dissociation of adsorbed CH2CHC into CHCHC* and H* on Al-terminated RuAl(100) | harmonic transition-state theory on rev-vdW-DF2 (remark: this method missed its lab check on barriers) | log10(k_1/s⁻¹), forward step, T = 200 °C: 1.2 | log10(k_1/s⁻¹), forward step, T = 300 °C: 3.3 | log10(k_1/s⁻¹), forward step, T = 400 °C: 4.7 | log₁₀(k_−1/s⁻¹), reverse step, per site with θ = 1 for each reacting adsorbate, T = 300 °C: 6.3
the gas-phase reaction Cu(nacnac)(SMe2) → Cu(nacnac) + Me2S, nacnac: N,N'-dimethyl-2,4-pentanediiminato | a collision-limit estimate on ωB97M-V//PBE0-D3(BJ) (remark: not checked against measurements) | upper bound on log10(k∞/s⁻¹) at 200 °C: 8.0 | upper bound on log10(k∞/s⁻¹) at 300 °C: 9.8 | upper bound on log10(k∞/s⁻¹) at 400 °C: 11.0
the reaction MoI* → Mo* + I* on Si-terminated hexagonal MoSi2(10-11) | harmonic transition-state theory on optB88-vdW//rev-vdW-DF2 (remark: the same calculation in rev-vdW-DF2 missed its lab check on barriers; the surface itself rearranges; the saddle is mainly another motion than the bond's breaking) | log10(k_1/s⁻¹), forward step, T = 200 °C: 1.1 | log10(k_1/s⁻¹), forward step, T = 300 °C: 3.1 | log10(k_1/s⁻¹), forward step, T = 400 °C: 4.5 | log₁₀(k_−1/s⁻¹), reverse step, per site with θ = 1 for each reacting adsorbate, T = 300 °C: 8.3
GaInZnO4 (space group R3m, #160), Ir dopant on an In site, optimal growth conditions for doping, Ir at 0 eV and In at -2.49 eV on a chemical-potential scale where the pure elements are 0 | r²SCAN with HSE06 band edges (remark: not checked against measurements) | formation energy at the VBM for charge state +3: -2.68 eV | formation energy at the VBM for charge state +2: -2.35 eV | formation energy at the VBM for charge state +1: -1.33 eV | formation energy at the VBM for charge state 0: 0.62 eV | formation energy with the Fermi level at midgap: 0.18 eV
bare Mo(110), inhibitor layer of pinacolborane (bound by HBpin → BC6H12O2* + ½ H2), 1.54 nm² cell | optB88-vdW//r²SCAN+rVV10 (remark: r2SCAN+rVV10 missed its lab check on layers' densities and losses; this form may be reached only by further steps) | saturation uptake per unit area, until sites run out or further molecules gain over 1.8 eV less than the first: 2.6 molecules per nm²
the aqueous cleavage of the Al-O bond of Al(OH)2(H2O)-OAl(OH)2(H2O) (a cluster model of Al2O3) by H2PO4⁻, 3 further explicit waters, etchant at 1 mol/L, a path on which the metal first binds the new group | ωB97M-V/SMD//B3LYP-D4 (remark: this method missed its lab check; the change with temperature is unreliable; the metal has fewer neighbors than in many solids, so may react far more easily than its film; the metal may hold too few waters; ωB97M-V's barriers on metals are below measured ones; forms with a further bridge, which can be much lower, were left out) | ΔG‡ at 80 °C (maximum rise in G from the reactants or any prior minimum): 39.9 kJ/mol | log10 of the per-bond transition state theory rate in s⁻¹ at 80 °C in 1 M etchant: 7.0 | ΔG‡ at 160 °C (maximum rise in G from the reactants or any prior minimum): 41.1 kJ/mol | log10 of the per-bond transition state theory rate in s⁻¹ at 160 °C in 1 M etchant: 8.0
diamond cubic Si (space group Fd-3m), B on Si's site next to interstitial Fe, charge 0, spin 3/2, about C3v symmetry, nucleus: Si with 1 B at 2.07 Å and 3 Si at 2.39 Å, 4.33 Å from the atom with the most spin | PBEsol on HSE06 geometries | Voronoi atomic spin population ρ: 0.026 electrons
zinc-blende GaP, Ta dopant on a Ga site, optimal growth conditions for doping, Ta at -1.85 eV and Ga at -0.85 eV on a chemical-potential scale where the pure elements are 0 | r²SCAN with HSE06 band edges (remark: not checked against measurements) | formation energy at the VBM for charge state +2: 1.82 eV | formation energy at the VBM for charge state +1: 2.15 eV | formation energy at the VBM for charge state 0: 2.94 eV | formation energy at the VBM for charge state -1: 5.04 eV | formation energy at the VBM for charge state -2: 7.42 eV | formation energy at the VBM for charge state -3: 10.35 eV
AlHI* decomposition to AlI* + H* on CoAl(110) | non-spin-polarized r²SCAN+rVV10//rev-vdW-DF2 in VASP (remark: the same calculation in rev-vdW-DF2 missed its lab check; these minima needn't be the lowest) | E_a,fwd (from the adjacent pre-TS minimum): 0.023 eV | reverse activation energy relative to the adjacent product-side local minimum: 0.156 eV
m-HfO2, Co interstitial, minimum-energy configuration at every charge state | DFT-HSE06 (remark: the supercell may bias an open shell's anisotropy; not checked against measurements) | defect level E(+3/+2) − E_v, hydrostatic strain with ΔV/V₀ = -1.5%: 1.022 eV | defect level E(+3/+2) − E_v, hydrostatic strain with ΔV/V₀ = +1.5%: 1.092 eV | ε(+3/+2) − E_VBM at -2% biaxial (001) strain: 1.096 eV | ε(+3/+2) − E_VBM at +2% biaxial (001) strain: 1.088 eV | thermodynamic transition level ε(+3/+2) relative to the valence band maximum, uniaxial stress along [100] giving -1% strain: 1.071 eV | thermodynamic transition level ε(+3/+2) relative to the valence band maximum, uniaxial stress along [100] giving +1% strain: 1.028 eV
sapphire (Al2O3), C interstitial, charge +3, spin 1/2, about C1 symmetry, nucleus: Al with 6 O at 1.83 to 2.05 Å, 2.36 Å from the atom with the most spin | DD-PBE0 on HSE06 geometries (remark: a lower, rearranged state exists; the isotropic part lacks core polarization) | a_iso(²⁷Al): -12.5 MHz | axial part b of the aluminum-27 hyperfine interaction (A∥ = A_iso + 2b): 0.98 MHz
AlN(0001), with NH2 on three in four of the top Al atoms and NH3 on the rest, reaction Ru(acac)2(CO)2 → Ru(acac)2(CO)* + CO (Ru(acac)2(CO)2 = bis(acetylacetonato)dicarbonylruthenium), 1.00 nm² cell | ωB97M-V//r²SCAN+rVV10 (remark: not checked against measurements; the polar slab has an unscreened field) | ΔE_r for forming the adsorbed products from the non-interacting reactants: -0.47 eV | reaction energy including product desorption, relative to the separated reactants: -0.22 eV | desorption energy of the gaseous by-product: 0.25 eV
Si0.5Ge0.5(100)-(2×1), with one H on each dimer atom, then modified (H replaced by F: 0.8 per nm²), recoil ejection of F from the surface, F atom 0.06 Å below the topmost atom, with 1 F-Si bond to the surface, recoil along the outward surface normal, 1.22 nm² cell, 0 K | DFT-r2SCAN (remark: not checked against measurements) | neutral F removal energy at frozen geometry: 5.82 eV
reaction BaI2(g) + e⁻ → BaI⁻(g) + I(g) | PBE0-D3(BJ)//ωB97X-D3(BJ) (remark: not checked against measurements) | thermochemical onset at 0 K: 2.72 eV
amorphous In-Ga-Zn oxide (In:Ga:Zn = 1:4:1), O atom (bonded to 2 In, 1 Ga and 1 Zn; 3.62 Å from the defect) at an O vacancy (charge 0; the missing O was bonded to 3 Ga; nearest metals Ga at 1.5 Å, Ga at 1.7 Å, Ga at 2.3 Å, Ga at 3.1 Å and Zn at 3.1 Å) | DFT-r2SCAN (remark: such values missed their lab check; a learned potential made the glass) | oxygen-17 quadrupolar coupling C_Q: -3.15 MHz | quadrupole asymmetry parameter η: 0.62
Ru(0001) (clean surface), reaction Ru(C6H6)(chd) → C12H13Ru* + H* (by C-H scission; Ru(C6H6)(chd) = (benzene)(1,3-cyclohexadiene)ruthenium) at a full inhibitor layer of acetic acid (bound by AcOH → C2H3O2* + ½ H2; 7.6 per nm²), at a gas pressure of 10 Pa, in a 1.57 nm² simulation cell | transition-state theory on rev-vdW-DF2//r²SCAN+rVV10 (remark: not checked against measurements; from a constrained structure, not a true saddle; the final products' energy is unknown; the inhibitors move aside, over an unknown barrier; with estimated vibrations) | base-10 logarithm of the per-site net rate in s⁻¹ at 150 °C, assuming no competing reactions: -78.8 | base-10 logarithm of the per-site net rate in s⁻¹ at 250 °C, assuming no competing reactions: -64.0 | base-10 logarithm of the per-site net rate in s⁻¹ at 350 °C, assuming no competing reactions: -53.8
a-InZnO (In:Zn = 1:1), O atom (bonded to 2 In and 2 Zn; 3.60 Å from the defect) at interstitial H (charge +1; as a hydroxyl; nearest metals Zn at 2.2 Å, Zn at 2.3 Å, In at 2.4 Å, Zn at 2.8 Å and In at 2.9 Å) | DFT-r2SCAN (remark: such values missed their lab check; a learned potential made the glass) | oxygen-17 quadrupolar coupling C_Q: 1.47 MHz | quadrupole asymmetry parameter η: 0.72
the gas-phase dissociative electron attachment e⁻ + PhCOOH → C7H5O (SMILES O=[C]c1ccccc1) + OH⁻, parent molecule: benzoic acid | ωB97M-V//ωB97X-D3(BJ) (remark: not checked against measurements) | thermochemical onset at 0 K: 2.98 eV
magnesium on the Co sublattice at the Σ11 (113)[1-10] symmetric tilt grain boundary in fluorite CoSi2, solute coverage 1.07 atoms/nm² | PBEsol + Landauer transport (remark: the same calculation in r2SCAN missed its lab check on pure metals' clean boundaries; may not be converged) | segregation-induced change in GB specific resistance: -0.020 fΩ m² | specific resistance (resistance × area): 1.85 fΩ m² | mean electron reflectivity: 60.0 % | Landauer conductance per unit cross-sectional area: 0.3241 ×10¹⁵ S/m²
organosilicate glass (SiCOH) with two methyl groups to three Si (modelled as Si27C18O45H54), one Ar atom, at one cell's bottleneck, centred 1.8 Å from the nearest atom of the undisturbed glass, closest contact Ar to H 2.74 Å | PBE0-D3(BJ) on r²SCAN+rVV10 geometries (remark: not checked against measurements; the glass is a bond-switching model) | permeation activation energy E_P (maximum along the most favorable pathway through the glass, measured from the free gas): 0.11 eV | diffusion energy barrier ΔE_diff (top of the easiest pathway through the glass, with the lowest-energy site as zero): 0.31 eV
gas-phase dissociative electron attachment e⁻ + Ga(EtCp)Me2 → Ga(EtCp)Me + CH3⁻ | PBE0-D3(BJ)//ωB97X-D3(BJ) (remark: not checked against measurements) | thermochemical onset at 0 K: 3.14 eV
a-Si3N4 with 4.3 NH2/nm² and 4.3 NH/nm², MoCl5 adsorbed on a full inhibitor layer of benzotriazole (bound by benzotriazole + NH2* → C6H4N3* + NH3; 3.4 per nm²), less one molecule per cell,, supercell area of 1.16 nm² | HSE06-D3(BJ)//r²SCAN+rVV10 (remark: not checked against measurements; one patch of a glass that a learned potential made; the slab has a lower form) | energy of molecular adsorption, with negative values meaning bound: -1.43 eV
TaN(001)/amorphous Al2O3/TaN(001) with an excess of 4.8 O atoms nm⁻², Ta atom (bonded to 6 N at 2.17 to 2.27 Å and 1 Ta at 2.71 Å; 2.3 Å into the electrode from the electrode's outer plane) in a stack | PBEsol ΔSCF on r²SCAN geometries (remark: atoms' shifts narrowly missed their lab check; one small model of the interface; the stack has a lower, rebuilt form) | Ta 4f chemical shift with respect to TaF5 vapour (solid's binding energy from the Fermi level, vapour's from the vacuum level): -11.60 eV | Ta 4f chemical shift from the mean binding energy in the electrode interior: -0.32 eV | initial-state ΔBE(Ta 4f) vs. mean line in the electrode interior: -0.32 eV | total minus initial-state Ta 4f core-level shift, both referenced to the mean line inside the electrode: 0.00 eV
gas-phase ion-pair formation e⁻ + Mo(tBu)F5 → MoF5⁻ + tBu⁺ + e⁻ | B2GP-PLYP-D3(BJ)//ωB97X-D3(BJ) (remark: not checked against measurements) | thermochemical onset at 0 K: 4.54 eV
dissociation of gaseous Mo(PF3)4 into Mo(PF3)3 and PF3 | ωB97M-V//ωB97X-D3(BJ) (remark: not checked against measurements) | bond strength (BDE, 0 K): 1.44 eV
a-InGaO (In:Ga = 2:1), In atom (bonded to 6 O at 2.11 to 2.32 Å), quenched sample no. 2, free of defects | DFT-r2SCAN (remark: such values missed their lab check, which had only other elements; a learned potential made the glass) | indium-115 quadrupolar coupling C_Q: -171 MHz | quadrupole asymmetry parameter η: 0.43
SiBrCl adsorbed on the Si-terminated (112) surface of tetragonal WSi2 | rev-vdW-DF2 | minimum Si(ads)-Si(surf) bond distance: 2.28 Å | minimum adsorbate–surface Si–W distance: 2.54 Å | intramolecular Cl–Si bond length of the adsorbed species: 2.09 Å | intramolecular Si–Br bond length of the adsorbed species: 2.27 Å
amorphous multicomponent oxide with In, Ga and Zn cations in a mole ratio of 4:2:3, Zn atom (bonded to 5 O at 2.01 to 2.33 Å), quenched sample no. 3, free of defects | HSE06 on r²SCAN geometries (remark: such values missed their lab check; a learned potential made the glass) | C_Q(⁶⁷Zn): 35.8 MHz
Pca2₁ Hf0.5Zr0.5O2 with 3.12% Ca on cation sites, compensated by vacancies on 1.56% of O sites, uniform cation-plane-crossing switching path through Pbcm (oxygen crosses), (001) film, ε_biax = +2%, one quasirandom Zr16Hf15CaO63 cell | DFT-r2SCAN (remark: the same calculation in r2SCAN+rVV10 missed its lab check; real films switch at far lower fields) | ideal coercive field from the steepest point of the switching energy profile, forward: 17.2 MV/cm | intrinsic coercive field for backward switching, from the steepest slope of the energy path: 17.2 MV/cm
hydrogen incorporated interstitially at the coincidence phase boundary between (111)-oriented Al3Sc and (0001)-oriented ruthenium, one solute atom per 0.87 nm², with Ru strained 2.7% and 2.7% to fit a 3:13 surface-cell match at 16.1° rotation | DFT-r2SCAN (remark: not checked against measurements; an idealized interface, with no sites tried inside the Ru; the conductor would break within itself first) | free-surface segregation energy from an interstitial site in bulk Al3Sc (negative if bound) (solute on the Ru fracture surface): -1.40 eV
gas-phase negative ion formation via e⁻ + MoCl2Br → MoClBr + Cl⁻ | r²SCAN-D4//ωB97X-D3(BJ) (remark: not checked against measurements) | thermochemical onset at 0 K: 0.46 eV
NiSi2 (space group Fm-3m, #225), nickel atoms randomly occupying silicon lattice sites, c = 5.8/100 per lattice site, or 9% relative to Si sites only | DFT-PBEsol | typical Ni–Ni NN distance: 2.47 Å | typical nearest-neighbor distance from Ni to Si: 2.28 Å | typical Si–Si NN distance: 2.64 Å